{"formula": "CoIrRuNb", "sg": "Pmmm, orthorhombic", "xc": "HSEsol", "calculated energy band gap [eV]": 0.00}
{"formula": "Sr2SF2", "sg": "P-3m1, trigonal", "xc": "vdW-DF-C09", "atomic volume [Å³/atom]": 20.3}
{"formula": "LuLiC2O6", "sg": "R-3, rhombohedral", "case": "+0.8% [0001] uniaxial strain", "xc": "DFT-r2SCAN", "ε(0)": 10.9}
{"formula": "CsH2I", "sg": "Pmmn, orthorhombic", "xc": "DFT-r2SCAN", "a-axis length [angstrom]": 5.500, "b-axis length [angstrom]": 5.694, "c-axis lattice parameter [angstrom]": 8.097, "calculated density [g/cm3]": 3.429, "mean nearest-neighbor separation [angstrom]": 1.979, "shortest center-to-vertex distance in the Cs coordination polyhedron [angstrom]": 3.295}
{"formula": "VNbB2", "sg": "Amm2, orthorhombic", "xc": "DFT-r2SCAN", "near-Fermi-level density of states (DOS, window half-width ≈ 0.2 eV) [states/eV per atom]": 0.278, "mean magnitude of the group velocity on the Fermi surface [10⁵ m/s]": 4.433, "intraband plasma frequency ωp (isotropic average) [eV]": 4.174, "bulk resistivity × MFP, directional mean [10⁻¹⁶ Ω m²]": 14.42}
{"formula": "SiC", "sg": "P-6m2, hexagonal", "case": "-1% [0001] uniaxial strain", "xc": "DFT-HSE06", "calculated min. direct gap [eV]": 2.791, "observed": "unstrained SiC (cubic, F-43m): smallest direct gap = 6.0 eV (300 K)"}
{"formula": "CuBa2O3", "sg": "Immm, orthorhombic", "xc": "r2SCAN+rVV10", "atomic volume [Å³/atom]": 16.8}
{"formula": "TiLi2K2Se4", "sg": "C222, orthorhombic", "case": "+1.5% [100]/[001] shear strain", "xc": "DFT-r2SCAN", "ε(0)": 10.7}